Simulation summary

Q: What does derived from AMSET without the carriers' screening of phonons (r²SCAN's bands fitted to HSE06's, with spin-orbit coupling), and from the phonons' Boltzmann equation (r²SCAN+rVV10) give for CsCu2NbTe4 (space group C2) (temperature: 300, bands: hse06, carriers: electrons, doping: 19)?
A: The peak n-type ZT at 300 K with the calculated lattice thermal conductivity is 0.20.

Task: estimate the derived from AMSET without the carriers' screening of phonons (r²SCAN's bands fitted to HSE06's, with spin-orbit coupling), and from the phonons' Boltzmann equation (r²SCAN+U+rVV10) result for monoclinic Cl$_{4}$CuLi (space group P2$_{1}$/c).
Answer: peak n-type ZT at 300 K with the calculated lattice thermal conductivity 0.05

Task: estimate the derived from AMSET without the carriers' screening of phonons (r²SCAN's bands fitted to HSE06's, with spin-orbit coupling), and from the phonons' Boltzmann equation (r²SCAN+rVV10) result for TlInSeS (space group R3m) (temperature: 300).
Answer: peak n-type ZT at 300 K with the calculated lattice thermal conductivity 0.17

Task: estimate the derived from AMSET without the carriers' screening of phonons (r²SCAN's bands fitted to HSE06's, with spin-orbit coupling), and from the phonons' Boltzmann equation (r²SCAN+rVV10) result for monoclinic STe$_{5}$ (space group C2) (temperature: 300).
Answer: peak n-type ZT at 300 K with the calculated lattice thermal conductivity 0.27

Task: estimate the derived from AMSET without the carriers' screening of phonons (r²SCAN's bands fitted to HSE06's, with spin-orbit coupling), and from the phonons' Boltzmann equation (r²SCAN) result for cubic Hg$_{3}$Sb$_{4}$Sr$_{3}$ (space group I$\bar{4}$3d) (temperature: 300).
Answer: peak n-type ZT at 300 K with the calculated lattice thermal conductivity 1.39

Q: What does derived from AMSET without the carriers' screening of phonons (r²SCAN's bands fitted to HSE06's, with spin-orbit coupling), and from the phonons' Boltzmann equation (r²SCAN+rVV10) give for rhombohedral Ir$_{4}$LaSb$_{9}$Sn$_{3}$ (space group R3) (temperature: 300, bands: hse06, carriers: electrons, doping: 19)?
A: The peak n-type ZT at 300 K with the calculated lattice thermal conductivity is 0.32.

Task: estimate the derived from AMSET without the carriers' screening of phonons (r²SCAN's bands fitted to HSE06's, with spin-orbit coupling), and from the phonons' Boltzmann equation (r²SCAN) result for cubic GaCsGe28P4 (space group No. 216) (temperature: 300).
Answer: peak n-type ZT at 300 K with the calculated lattice thermal conductivity 0.18

Q: What does derived from AMSET without the carriers' screening of phonons (r²SCAN's bands fitted to HSE06's, with spin-orbit coupling), and from the phonons' Boltzmann equation (r²SCAN+rVV10) give for monoclinic AuInTe$_{4}$Zn$_{2}$ (space group Pc) (temperature: 300)?
A: The peak n-type ZT at 300 K with the calculated lattice thermal conductivity is 0.16.